Within r2SCAN-D4/SMD//B3LYP-D4, the aqueous cleavage of the Al-As bond of AlCl2(H2O)-AsH2 (a cluster model of AlAs) by OH⁻ (3 further explicit waters, etchant at 1 mol/L, hydrolysis) (remark: this method missed its lab check; in ωB97M-V/SMD it lies below a neighboring minimum, so is no barrier from that side; includes the metal's uptake of water; the metal may hold too few waters) is found to have a relative Gibbs energy of TS2 (hydrogen transfer, 25 °C, separated reactants as zero) of -81.2 kJ/mol. the breaking of the Si-Ge bond in a cluster model of SiGe, Si(GeH3)(OH)2-GeH3, on reaction with OH⁻ in the aqueous phase (no extra explicit H2O, [etchant] = 1 M, associative mechanism) was studied in ωB97M-V/SMD//B3LYP-D4 (remark: this method missed its lab check; in ωB97M-V/SMD it lies below a neighboring minimum, so is no barrier from that side; with so few waters the separated reactants lie too high, so the etchant seems too reactive), where its ΔG_TS2 relative to the free reactants (Si-Ge breaking, T = 25 °C) equals -55.7 kJ/mol. Within LC-ωPBE-D3(BJ)/SMD//B3LYP-D4, aqueous Si-N scission of SiH(OH)2-NHSiH3 (SiN cluster model) by 2 HF (3 additional explicit water molecules, 1 M preassociated etchant, associative pathway) (remark: this method missed its lab check; in ωB97M-V/SMD it lies below a neighboring minimum, so is no barrier from that side) is found to have a ΔG_TS2 relative to the free reactants (Si-N breaking, T = 25 °C) of -8.1 kJ/mol. Within DLPNO-CCSD(T)/CBS//B3LYP-D4 plus ωB97M-V/SMD solvation, the aqueous-phase hydrolysis of the Si-N linkage by water in the SiF3-NHCH3 cluster representing SiCN (associative route in pure H₂O, 3 explicit waters in addition to the reactants) (remark: this method missed its lab check; a structure keeps a stray imaginary mode) is found to have a relative Gibbs energy of TS2 (hydrogen transfer, 25 °C, separated reactants as zero) of 29.2 kJ/mol. the aqueous cleavage of the Si-O bond of Si(OH)3-OB(OH)3⁻ (a cluster model of borosilicate glass) by F⁻ with NH4⁺ (3 additional explicit water molecules, 1 M preassociated etchant, associative pathway) was studied in ωB97M-V/C-PCM//B3LYP-D4 (remark: this method missed its lab check; in ωB97M-V/SMD it lies below a neighboring minimum, so is no barrier from that side), where its relative Gibbs energy of TS2 (hydrogen transfer, 25 °C, separated reactants as zero) equals 22.5 kJ/mol. the aqueous hydrolysis of the Si–N bond in the silicon nitride cluster model Si(NHSiH3)2(OH)–NHSiH3, assisted by acetic acid (3 extra explicit H2O, [etchant] = 1 M, associative pathway) was studied in ωB97M-V/SMD//B3LYP-D4 (remark: this method missed its lab check; in ωB97M-V/SMD it lies below a neighboring minimum, so is no barrier from that side), where its ΔG_TS2 relative to the free reactants (Si-N breaking, T = 25 °C) equals 24.5 kJ/mol. Within LC-ωPBE-D3(BJ)/SMD//B3LYP-D4, the aqueous cleavage of the Si-As bond of SiH2(OH)-AsH2 (a cluster model of arsenic-doped silicon) by acid hydrolysis with H3O⁺ (3 extra explicit H2O, [etchant] = 1 M, associative pathway) (remark: this method missed its lab check; no saddle was found, so a constrained structure stands in for it; in ωB97M-V/SMD it lies below a neighboring minimum, so is no barrier from that side; probably too high, as the hydronium must stay beside the bond) is found to have a ΔG‡(TS2) with respect to the separated reactants for Si–O bond formation at 25 °C of 53.4 kJ/mol. the aqueous cleavage of the Ge-Si bond of GeH2(SiH3)-SiH3 (a cluster model of SiGe) by water (4 further explicit waters, in pure water, direct path with no adduct) was studied in ωB97M-V/SMD//B3LYP-D4 (remark: this method missed its lab check; in ωB97M-V/SMD it lies below a neighboring minimum, so is no barrier from that side), where its Gibbs free energy ΔG at 25 °C of the second transition state, in which the Ge–O bond breaks and H is transferred, referenced to infinitely separated reactants equals 174.6 kJ/mol.